Q: What does r²SCAN give for CaYRh2As2 in P-3m1?
A: The As 4p electron count per atom (filled states) is 3.9 and the occupied As 4p band centre relative to EF is -3.62 eV.

Q: What does r²SCAN give for ZrVMo14 in Cmmm?
A: The Zr 4d electron count per atom (filled states) is 3.2, the occupied Zr 4d band centre relative to EF is -2.33 eV, the V 3d electron count per atom (filled states) is 3.8, the occupied V 3d band centre relative to EF is -1.74 eV, the Mo 4d electron count per atom (filled states) is 5.2 and the occupied Mo 4d band centre relative to EF is -2.73 eV.

Task: estimate the r²SCAN result for TbPdGa2 in Cmcm.
Answer: Ga 4p electron count per atom (filled states) 2.2 and occupied Ga 4p band centre relative to EF -2.82 eV

Task: estimate the r²SCAN result for Ca2Ni3IrP4 in P-4m2.
Answer: Ni 3d electron count per atom (filled states) 8.9, occupied Ni 3d band centre relative to EF -2.67 eV, Ir 5d electron count per atom (filled states) 8.1, occupied Ir 5d band centre relative to EF -3.72 eV, P 3p electron count per atom (filled states) 3.9 and occupied P 3p band centre relative to EF -4.69 eV